{"compound": "GeBiSbTe4", "space_group": "P21/m, no. 11", "system": "2D sheet, 1 layer", "experiment": "bulk GeBiSbTe4 (trigonal, R-3m): band gap 0.2 eV", "method": "HSE06@PBE", "calculated band gap [eV]": 1.2}
{"compound": "chalcopyrite LiInSe2", "space_group": "I-42d", "system": "(110) surface, 6.3 Å film", "experiment": "bulk LiInSe2 (orthorhombic, Pna21): band gap 2.86 eV (direct)", "method": "HSE06@PBE", "calculated band gap [eV]": 2.7}
{"compound": "ordered Ge0.5Si0.5O2(1 1 0) surface", "space_group": "I41md, no. 109", "system": "8.6 Å film", "method": "PBE", "remark": "doubtful: it includes the strain energy of another functional's geometry", "surface formation energy [J/m^2]": 0.9}
{"compound": "ordered Sn0.5Ge0.5S(0 1 0) surface", "space_group": "Cm, no. 8", "system": "5.8 Å film", "method": "PBEsol", "VBM depth below vacuum [eV]": 4.3}
{"compound": "Sn3SiO8", "space_group": "C2", "method": "PBE", "conduction-band effective mass [mₑ]": 0.49}
{"compound": "ZrTe2", "space_group": "P-3m1", "system": "neutral Te vacancy, under -0.75% of biaxial strain in the (0001) plane, 27-atom cell", "method": "LDA", "electronic DOS in a window of about ±0.4 eV centered on the Fermi energy [states/eV per atom]": 0.440}
{"compound": "NaS", "space_group": "P31m, no. 157", "system": "neutral sodium self-interstitial (Na_i), 36-atom cell", "method": "PBEsol", "remark": "doubtful", "total spin moment per cell [μB]": 0.003, "maximum local spin moment [μB]": 0.000}
{"compound": "ordered Cd0.125Zn0.875S", "space_group": "P3m1, no. 156", "system": "phosphorus replacing sulfur (P_S) (site 3 of 8), 4.17% P", "method": "r2SCAN", "calculated largest gap near EF [eV]": 2.085, "calculated occupied-unoccupied gap [eV]": 0.000}
{"compound": "monoclinic CuF2", "method": "RPBE", "electronic DOS in a window of about ±0.2 eV centered on the Fermi energy [states/eV per atom]": 0.685}
{"compound": "ordered MgSn0.5Ge0.5O3", "space_group": "R3, no. 146", "system": "neutral germanium monovacancy (V_Ge), 40-atom cell, from the pure elements", "method": "PBEsol", "defect formation energy [eV]": 11.4}
{"compound": "Mg2ZnO3", "space_group": "P21/m", "system": "(100) surface, 5.1 Å film", "method": "HSE06@PBE", "calculated direct band gap [eV]": 2.625}
{"compound": "Co2PBr", "space_group": "P-6m2", "system": "Fe substituting for Co, 25% Fe", "method": "PW91", "electronic DOS in a window of about ±0.4 eV centered on the Fermi energy [states/eV per atom]": 0.868, "spin polarisation near the Fermi level [%]": -22.86, "total spin moment per cell [μB]": 2.122, "maximum local spin moment [μB]": 2.248}